Computed values

LaPtGe in Imm2 / r²SCAN / CIELAB lightness 73 / a* coordinate in CIELAB color space -1 / color parameter b* -3 / CIE 1976 a,b chroma 3
Y5Te8 in C2/m / r2SCAN+rVV10 / mean Bader atomic volume of yttrium 16.3 Å³ / mean Bader atomic volume of tellurium 47.6 Å³
Na2Al2TeS3 in C2 / HSE06 / computed direct gap E_g^dir 4.15 eV / computed fundamental gap including spin–orbit effects 4.01 eV / computed direct gap E_g,dir with spin-orbit coupling included 4.08 eV
Ni(N2H5)2(SO4)2 in P-1 / r2SCAN+U+rVV10 / elastic constant C45 1.9 GPa / elastic constant C46 4.9 GPa / elastic constant C56 4.1 GPa
SrC18 in P-62m / r2SCAN+rVV10 / formation energy per atom -0.03 eV per atom
Ca2Mn12As7 in P-6 / r²SCAN / density of states at the Fermi level 0.42 per eV per atom
Zr3Sn4Sb2 in C2 / r²SCAN / plasma energy 3.67 eV / Fermi-surface rms average of v_F 6.05 ×10⁵ m/s / ρ_0 × λ 24.8 ×10⁻¹⁶ Ω m² / minimum unscreened plasma frequency 3.55 eV / largest intraband plasma frequency 3.76 eV / ρ_0λ along the best axis 22.9 ×10⁻¹⁶ Ω m²
TaPd6Cu3 in P2_1/m / r²SCAN / mean Bader atomic volume of tantalum 12.7 Å³ / mean Bader atomic volume of palladium 15.9 Å³ / mean Bader atomic volume of copper 11.4 Å³
ZnO in R3m / r2SCAN shifted to the HSE06 gap / refractive index at 589 nm (E ⊥ c) 2.06 / index of refraction for c-polarized light (589 nm) 2.07 [experiment: ZnO (P63mc): refractive index 2.015 (single crystal, at 600 nm, along c, uniaxial crystal); ZnO (wurtzite, P63mc): refractive index 1.96 (single crystal, at 800 nm, in the basal plane)]
SrMgSi in P6_3/mmc / r²SCAN / ab-plane hole mass 1.1 m_0 / hole effective mass along the c axis 0.070 m_0
CsK2CeBr8 in P2/m / r2SCAN+rVV10 / reflectance at 450 nm 7 % / reflectance at 550 nm 12 % / reflectance at 633 nm 17 % / reflectance at 650 nm 16 %
SrYAgCl6 in P-31c / r2SCAN+rVV10 / valence-band separation E_v1 − E_v2 0.00 eV